| Compound | Space group | observed | Functional | Remark | Formation energy [eV/atom] |
|---|---|---|---|---|---|
| CaNbAsO6 | P312 | - | SCAN | - | -2.5 |
| ScInGeO | R-3m | - | LDA | doubtful: it includes the strain energy of another functional's geometry | -1.2 |
| spinel NiIn<sub>2</sub>O<sub>4</sub> | - | - | LDA | doubtful: it includes the strain energy of another functional's geometry | -1.3 |
| MgZn<sub>5</sub>O<sub>6</sub> | R3 | - | PBEsol | - | -1.7 |
| LiAuSe | P6<sub>3</sub>/mmc | - | PBEsol | - | -0.5 |
| Rb3ScI6 | Fm-3m | - | SevenNet-0 (machine-learned potential) | - | -1.5 |
| CrPI | P-6m2 | - | rev-vdW-DF2 | - | -0.1 |
| Ti<sub>4</sub>CN<sub>3</sub> | Pm-3m | - | PBEsol | doubtful: it includes the strain energy of another functional's geometry | -1.7 |
| Ta<sub>3</sub>Si | P4<sub>2</sub>/n | formation enthalpy = -154 kJ/mol (298 K) | PBEsol | - | -0.5 |
| Ir<sub>5</sub>Ni | P-6m2 | - | PET-OMat-S (machine-learned potential) | - | 0.1 |
| Mo<sub>2</sub>CoNi | Pmmm | - | PET-OMat-S (machine-learned potential) | - | 0.0 |
| NiCoAl2 | P4/mmm | - | vdW-DF-C09 | doubtful: it includes the strain energy of another functional's geometry | -0.6 |
| CsRbPb2Br6 | P4/mmm | - | SevenNet-0 (machine-learned potential) | - | -1.4 |
| KLaZr<sub>2</sub>O<sub>6</sub> | P4/mmm | - | PW91 | doubtful: it includes the strain energy of another functional's geometry | -3.3 |
| RhCuAl<sub>2</sub> | P4/mmm | - | RPBE | doubtful: it includes the strain energy of another functional's geometry | -0.6 |
| Cd<sub>3</sub>Zn<sub>2</sub>S<sub>4</sub>Se | R3m | - | PET-OMat-S (machine-learned potential) | - | -0.7 |